DFT results

Formula  Symmetry  Method  Result
OsO2F  No. 74  r2SCAN+rVV10, for the best-conducting or the mean polarisation  lowest plasmon energy (best-conducting or mean polarization) 3.07 eV
NaLi2Sb  Fm-3m  r2SCAN  crystallographic density Dx 3.34 g/cc; energy relative to competing phases -7 meV per atom; cohesive energy Ec 2.39 eV per atom
LiScSn2  No. 123  r2SCAN  room-temperature resistivity 22.6 μΩ-cm
cubic RbCdF3  No. 221  r2SCAN  ε(0) 12.0